Calculated properties

| compound | space group | system | method | remark | substitutional energy [eV] |
|---|---|---|---|---|---|
| TiNb2Mo3 | P4/mmm | Ta substituting for Nb, 1 in 8 | optB88-vdW | doubtful: it includes the strain energy of another functional's geometry | -0.09 |
| ordered Mg0.5Zn0.5O | No. 51 | point defect Ga_Zn (site 1 of 2), 1 in 8 | HSE06 | - | 1.86 |
| Sc2Ir3Rh3B4 | No. 10 | point defect Ru_Ir (site 1 of 2), 1 in 6 | BEEF-vdW | doubtful: it includes the strain energy of another functional's geometry | 0.01 |
| half-Heusler ZrNiGe | No. 216 | point defect B_Ge, 1 in 8 | r²SCAN-L | doubtful: it includes the strain energy of another functional's geometry | 2.89 |
| MgZrAu6 | C2/m | Hf substituting for Zr, 1 in 4 | r²SCAN+SOC | doubtful: it includes the strain energy of another functional's geometry | 0.14 |
| Mn5NiS8 | No. 119 | point defect Fe_Mn (4-fold site), 1 in 10 | r2SCAN | doubtful | 0.45 |
| MoPt2-type WPt2 | - | point defect Sn_Pt, 1 in 18 | LDA | doubtful: it includes the strain energy of another functional's geometry | 1.83 |
| CaZn11 | No. 141 | point defect Ga_Zn (site 3 of 3), 1 in 22 | MACE-MPA-0 (machine-learned potential) | - | 0.04 |
| VCoSi | No. 186 | point defect W_V, 1 in 12 | r2SCAN | - | 0.91 |
| Ti2InN | P63/mmc | Mg substituting for Ti, 1 in 16 | r2SCAN | - | 1.41 |
| ZrP2O7 (zirconium pyrophosphate) | No. 58 | point defect As_P, 1 in 8 | r²SCAN+rVV10 | - | 3.90 |
| Mn7PdN2 | No. 123 | point defect Cl_N, 1 in 8 | r2SCAN | doubtful | 3.01 |
| ordered In0.6Al0.4Sb | No. 160 | point defect Sn_Al (site 2 of 2), 1 in 8 | PBEsol | - | 0.65 |
| In7As2Sb5 | No. 1 | point defect Ga_In (site 1 of 7), 1 in 14 | PBEsol | doubtful: it includes the strain energy of another functional's geometry | -0.07 |
| M-gadolinium tantalate | - | point defect Ru_Ta, 1 in 4 | PBEsol | - | 7.97 |
| Hf3Si2 | No. 127 | point defect Na_Hf (6-fold site), 1 in 18 | LAK | doubtful: it includes the strain energy of another functional's geometry | 3.09 |
| SrTiIr | No. 129 | point defect Mo_Ti, 1 in 8 | PET-OMat-S (machine-learned potential) | - | 1.68 |
| MnRuNiAl | No. 216 | point defect Fe_Ru, 1 in 8 | rVV10 | - | 0.24 |
| TiPtAl5 | No. 123 | point defect Si_Al (12-fold site), 1 in 20 | r2SCAN | - | 0.71 |
| CaHfPd6 | P4/mmm | Ba substituting for Ca, 1 in 4 | r²SCAN+SOC | doubtful: it includes the strain energy of another functional's geometry | 1.00 |
| orthorhombic perovskite calcium titanate | - | point defect Cu_Ca, 1 in 8 | HSE06 | doubtful: it includes the strain energy of another functional's geometry | 6.23 |
| Cd7Se2Te5 | R3m | Zn substituting for Cd (site 4 of 7), 1 in 21 | MACE-MPA-0 (machine-learned potential) | - | 0.19 |
| Nb2CN | No. 36 | point defect B_N, 1 in 8 | PET-OMat-S (machine-learned potential) | - | 3.48 |
| SrAgSi | No. 194 | point defect K_Sr, 1 in 8 | optB88-vdW | doubtful: it includes the strain energy of another functional's geometry | 1.76 |
| Ca2PtPd3Ga4 | No. 21 | point defect Cd_Ga (site 2 of 3), 1 in 12 | HSE06 | - | 0.50 |
| ordered Cs0.5Li0.5Cl | No. 129 | point defect Br_Cl (6-fold site), 1 in 16 | HSE06 | doubtful: it includes the strain energy of another functional's geometry | 0.34 |
| RbScSe2O6 | P63mc | F substituting for O (4-fold site), 1 in 24 | SevenNet-l3i5+D3(BJ) (machine-learned potential) | - | -0.78 |
| MgIrP | No. 62 | point defect Al_Mg, 1 in 8 | PBEsol | - | 0.94 |
| open-framework Si (Si24) | Cmcm | Co substituting for Si (site 1 of 3), 1 in 60 | TM | doubtful: it includes the strain energy of another functional's geometry | 2.21 |
| Ga4PSb3 | R3m | Mg substituting for Ga (site 1 of 4), 1 in 16 | PET-OMAD-S (machine-learned potential) | - | 0.51 |
| Ca2IrB | R3m | C substituting for B, 1 in 13 | BEEF-vdW | doubtful: it includes the strain energy of another functional's geometry | 1.45 |
| ordered W0.75Mo0.25Ge0.5Si1.5 | No. 12 | point defect As_Si (next to 3 Mo, 5 Si and 2 W), 1 in 18 | PBEsol | - | 1.07 |